crystal; case; method; remark; surface-normal component of the infrared intensity per cell [km/mol]
α-cristobalite SiO2(101) with 4.9 single silanols per nm²; "band of the bend of OH bonded to Si (mixed with the Si-O stretch of OH bonded to Si; motion of the slab's own bonds; 2 modes per cell) at the reacting site before the step O-HfI3* + H2O → O-HfI2(OH)* + HI (earlier: HfI4 binds at O-H and loses I as HI), 1.6 nm² cell"; rev-vdW-DF2; not checked against measurements; 130